Bi$_6$Ca$_8$Sr(0001) surface [R$\bar{3}$, #148], 14.5-Å-thick slab; vdW-DF3-opt1 (remark: doubtful: it includes the strain energy of another functional's geometry); surface energy: 0.5 J m⁻²
NaO(1 1 0) surface [Cmce, #64], 4.3-Å-thick slab; MACE-MPA-0 (machine-learned potential); surface energy: 0.5 J m⁻²
Cl$_4$Cs$_2$I$_2$Nb(1 0 0) surface [I4/mmm, #139], 11.6-Å-thick slab; DFT (r2SCAN); surface energy: 0.1 J m⁻²
ilmenite-type Cl$_3$MnNa(10$\bar{1}$1) surface, 10.8-Å-thick slab; hybrid DFT (HSE06); surface energy: 0.2 J m⁻²
AlGaSc(1 0 0) surface [Pnma, #62], 9.9-Å-thick slab; DFT (LDA) (remark: doubtful: it includes the strain energy of another functional's geometry); surface energy: 1.8 J m⁻²
MoPt2 [Immm], (001) surface, 8.3 Å film; DFT-PBEsol; surface energy: 2.6 J m⁻²
Au$_3$Sb$_2$Sn(1 0 0) surface [I4/mmm, #139], 4.0-Å-thick slab; PET-MAD-S 1.6 (machine-learned potential); surface energy: 0.4 J m⁻²
SiTaTi(1 0 0) surface [P4/nmm, #129], 10.7-Å-thick slab; DFT (LDA) (remark: doubtful: it includes the strain energy of another functional's geometry); surface energy: 2.9 J m⁻²
NiPtBi2 [P-3m1], (11-20) surface, 4.3 Å film; hybrid DFT (HSE06) (remark: doubtful: it includes the strain energy of another functional's geometry); surface energy: 0.5 J m⁻²
CO$_3$Sr(1 1 0) surface [Ama2, #40], 10.7-Å-thick slab; MACE-MPA-0 (machine-learned potential); surface energy: 0.5 J m⁻²
Mg$_5$Pt$_3$(1 0 1) surface [I4/mcm, #140], 11.7-Å-thick slab; HSE12s (remark: doubtful: it includes the strain energy of another functional's geometry); surface energy: 1.1 J m⁻²
NbPd$_2$(0 1 0) surface [Immm, #71], 7.8-Å-thick slab; HSE03 (remark: doubtful: it includes the strain energy of another functional's geometry); surface energy: 2.4 J m⁻²
AlC$_4$Nb$_2$Ti(0 1 0) surface [C2/m, #12], 7.7-Å-thick slab; DFT (r2SCAN); surface energy: 3.3 J m⁻²
antiperovskite AsCr$_3$N(1 0 0) surface, 10.5-Å-thick slab; DFT-PBEsol (remark: doubtful: the cells may be in different spin or electronic states, so their differences needn't come from the stated change); surface energy: 2.0 J m⁻²
CoCrMn$_2$(1 1 0) surface [P4/mmm, #123], 8.1-Å-thick slab; optPBE-vdW (remark: doubtful: it includes the strain energy of another functional's geometry); surface energy: 2.6 J m⁻²
Ag$_2$AlF$_5$(1 0 0) surface [Immm, #71], 9.2-Å-thick slab; r2SCAN+D3(BJ)+SOC (remark: doubtful: it includes the strain energy of another functional's geometry); surface energy: 0.7 J m⁻²
CuGa$_2$Hf$_2$(1 0 0) surface [P4/mbm, #127], 9.5-Å-thick slab; DFT (r2SCAN); surface energy: 2.1 J m⁻²
KSrRhH6 [F-43m], (110) surface, 10.8 Å film; DFT-PBEsol; surface energy: 0.4 J m⁻²
S$_3$SeSnW(1 1 0) surface [Imm2, #44], 15.3-Å-thick slab; rev-vdW-DF2 (remark: doubtful: it includes the strain energy of another functional's geometry); surface energy: 0.4 J m⁻²
F$_6$SrZn$_2$(0 1 0) surface [C2/m, #12], 6.0-Å-thick slab; hybrid DFT (HSE06); surface energy: 0.4 J m⁻²
B3 ClLi(1 1 0) surface, 15.4-Å-thick slab; DFT-PBEsol; surface energy: 0.2 J m⁻²
Ag$_2$AuIn(1 0 0) surface [I$\bar{4}$m2, #119], 4.2-Å-thick slab; PET-OMat-S (machine-learned potential); surface energy: 0.7 J m⁻²
Cs2ZrCl4Br2 [C2/m], (100) surface, 12.8 Å film; DFT (r2SCAN); surface energy: 0.1 J m⁻²
AgMg$_4$Sc$_3$(1 1 0) surface [P4/mmm, #123], 7.4-Å-thick slab; HISS (remark: doubtful: it includes the strain energy of another functional's geometry); surface energy: 1.1 J m⁻²
Br$_5$NiRb$_2$(1 0 0) surface [I4mm, #107], 18.6-Å-thick slab; hybrid DFT (HSE06); surface energy: 0.1 J m⁻²
SiTi(0 1 0) surface [Cmmm, #65], 12.4-Å-thick slab; DFT (LDA) (remark: doubtful: it includes the strain energy of another functional's geometry); surface energy: 1.5 J m⁻²
RbSb$_2$Se$_4$(0 0 1) surface [P$\bar{1}$, #2], 9.3-Å-thick slab; PBEsol+D3 (remark: doubtful: it includes the strain energy of another functional's geometry); surface energy: 0.4 J m⁻²
S$_3$SrY$_2$(11$\bar{2}$0) surface [P$\bar{3}$m1, #164], 5.9-Å-thick slab; r2SCAN+SOC (remark: doubtful: it includes the strain energy of another functional's geometry); surface energy: 1.1 J m⁻²
SnY$_4$Zn$_3$(10$\bar{1}$0) surface [R$\bar{3}$m, #166], 5.8-Å-thick slab; DFT (r2SCAN); surface energy: 1.2 J m⁻²
Ga$_4$Y(1 0 0) surface [Imma, #74], 4.4-Å-thick slab; r2SCAN+SOC (remark: doubtful: it includes the strain energy of another functional's geometry); surface energy: 0.9 J m⁻²
H$_4$K$_2$Pt(1 0 0) surface [P4$_2$/mnm, #136], 13.9-Å-thick slab; DFT (r2SCAN); surface energy: 0.3 J m⁻²
HgP$_2$(11$\bar{2}$0) surface [P6$_3$/mmc, #194], 4.9-Å-thick slab; DFT-PBEsol; surface energy: 0.4 J m⁻²